r²SCAN run on MgNi6Ge6 in P6/mmm finished: formation energy = -0.21 eV per atom